Compound	Symmetry	Functional	Result
cubic ZrAu2Zn	Fm-3m, No. 225	r2SCAN meta-GGA	4d-projected electron count per Zr site in the occupied bands 3.4; zirconium 4d band centre (filled states only, Fermi level at zero) -2.74 eV; 5d-projected electron count per Au site in the occupied bands 9.6; gold 5d band centre (filled states only, Fermi level at zero) -5.15 eV; 3d-projected electron count per Zn site in the occupied bands 10; zinc 3d band centre (filled states only, Fermi level at zero) -7.54 eV
monoclinic Ru2As3	C2/m, No. 12	r2SCAN meta-GGA	4d-projected electron count per Ru site in the occupied bands 7.4; ruthenium 4d band centre (filled states only, Fermi level at zero) -2.80 eV; 4s-projected electron count per As site in the occupied bands 1.6; arsenic 4s band centre (filled states only, Fermi level at zero) -11.58 eV; 4p-projected electron count per As site in the occupied bands 3.3; arsenic 4p band centre (filled states only, Fermi level at zero) -4.07 eV
trigonal GdAl2Si2	P-3m1, No. 164	r2SCAN meta-GGA	3p-projected electron count per Si site in the occupied bands 3.1; silicon 3p band centre (filled states only, Fermi level at zero) -3.49 eV
hexagonal ZrNiAl	P-62m, No. 189	r2SCAN meta-GGA	4d-projected electron count per Zr site in the occupied bands 3.1; zirconium 4d band centre (filled states only, Fermi level at zero) -2.36 eV; 3d-projected electron count per Ni site in the occupied bands 8.8; nickel 3d band centre (filled states only, Fermi level at zero) -2.41 eV; 3p-projected electron count per Al site in the occupied bands 2.5; aluminum 3p band centre (filled states only, Fermi level at zero) -2.95 eV
Cs2NiF5	P4/mmm	r2SCAN+U	5p-projected electron count per Cs site in the occupied bands 6.0; mean energy of the filled cesium 5p states measured from the valence band edge -5.13 eV; 3d-projected electron count per Ni site in the occupied bands 7.9; mean energy of the filled nickel 3d states measured from the valence band edge -2.72 eV; 2p-projected electron count per F site in the occupied bands 5.7; mean energy of the filled fluorine 2p states measured from the valence band edge -2.02 eV
Nb3V8W	P3m1	r2SCAN meta-GGA	4d-projected electron count per Nb site in the occupied bands 4.3; niobium 4d band centre (filled states only, Fermi level at zero) -1.68 eV; 3d-projected electron count per V site in the occupied bands 4.0; vanadium 3d band centre (filled states only, Fermi level at zero) -1.43 eV; 5d-projected electron count per W site in the occupied bands 4.9; tungsten 5d band centre (filled states only, Fermi level at zero) -1.93 eV
tetragonal Ca2SnSb4	P-4m2, No. 115	r2SCAN+rVV10	5s-projected electron count per Sn site in the occupied bands 1.4; tin 5s band centre (filled states only, Fermi level at zero) -8.13 eV; 5p-projected electron count per Sn site in the occupied bands 2.5; 5s-projected electron count per Sb site in the occupied bands 1.7; antimony 5s band centre (filled states only, Fermi level at zero) -9.16 eV; 5p-projected electron count per Sb site in the occupied bands 3.8
triclinic C18H14FN3O2S2	P-1, No. 2	r2SCAN+rVV10	2p-projected electron count per N site in the occupied bands 3.2; mean energy of the filled nitrogen 2p states measured from the valence band edge -4.64 eV; 3p-projected electron count per S site in the occupied bands 3.9; mean energy of the filled sulfur 3p states measured from the valence band edge -3.31 eV; 2p-projected electron count per F site in the occupied bands 5.3; mean energy of the filled fluorine 2p states measured from the valence band edge -6.06 eV
tetragonal Ca2MgNi3As4	P-4m2, No. 115	r2SCAN meta-GGA	3d-projected electron count per Ni site in the occupied bands 8.9; nickel 3d band centre (filled states only, Fermi level at zero) -1.98 eV; 4s-projected electron count per As site in the occupied bands 1.7; arsenic 4s band centre (filled states only, Fermi level at zero) -11.56 eV; 4p-projected electron count per As site in the occupied bands 4.2; arsenic 4p band centre (filled states only, Fermi level at zero) -3.80 eV
monoclinic CaNiCoO(PO4)2	Pm, No. 6	r2SCAN+U	3d-projected electron count per Ni site in the occupied bands 8.1; mean energy of the filled nickel 3d states measured from the valence band edge -2.84 eV; 3d-projected electron count per Co site in the occupied bands 6.8; mean energy of the filled cobalt 3d states measured from the valence band edge -4.83 eV; 3p-projected electron count per P site in the occupied bands 1.0; mean energy of the filled phosphorus 3p states measured from the valence band edge -5.38 eV
tetragonal Mg2Ga4Al	I4/mmm, No. 139	r2SCAN meta-GGA	4s-projected electron count per Ga site in the occupied bands 1.2; gallium 4s band centre (filled states only, Fermi level at zero) -6.47 eV; 4p-projected electron count per Ga site in the occupied bands 2.4; gallium 4p band centre (filled states only, Fermi level at zero) -3.29 eV; 3p-projected electron count per Al site in the occupied bands 2.5; aluminum 3p band centre (filled states only, Fermi level at zero) -3.35 eV
monoclinic CoAl4B2O10	P21/c, No. 14	r2SCAN+U	2p-projected electron count per O site in the occupied bands 5.1; mean energy of the filled oxygen 2p states measured from the valence band edge -3.91 eV
monoclinic SrCuSbTe3	P21/m, No. 11	r2SCAN+rVV10	3d-projected electron count per Cu site in the occupied bands 9.9; mean energy of the filled copper 3d states measured from the valence band edge -2.34 eV; 5s-projected electron count per Sb site in the occupied bands 2.0; mean energy of the filled antimony 5s states measured from the valence band edge -9.10 eV; 5p-projected electron count per Sb site in the occupied bands 2.6; 5s-projected electron count per Te site in the occupied bands 1.8
tetragonal Hf5FeCo4	P4/mmm, No. 123	r2SCAN meta-GGA	5d-projected electron count per Hf site in the occupied bands 3.2; hafnium 5d band centre (filled states only, Fermi level at zero) -2.54 eV; 3d-projected electron count per Fe site in the occupied bands 6.9; iron 3d band centre (filled states only, Fermi level at zero) -1.56 eV; 3d-projected electron count per Co site in the occupied bands 7.8; cobalt 3d band centre (filled states only, Fermi level at zero) -2.45 eV
orthorhombic La2NiSb	Pnma, No. 62	r2SCAN+rVV10	5s-projected electron count per Sb site in the occupied bands 1.5; antimony 5s band centre (filled states only, Fermi level at zero) -9.42 eV; 5p-projected electron count per Sb site in the occupied bands 3.7; antimony 5p band centre (filled states only, Fermi level at zero) -2.67 eV
monoclinic K2PaI8	C2/m, No. 12	r2SCAN+rVV10	3p-projected electron count per K site in the occupied bands 6.0; potassium 3p band centre (filled states only, Fermi level at zero) -14.16 eV; 6d-projected electron count per Pa site in the occupied bands 2.8; 5f-projected electron count per Pa site in the occupied bands 1.7; protactinium 5f band centre (filled states only, Fermi level at zero) -2.31 eV; 5p-projected electron count per I site in the occupied bands 5.2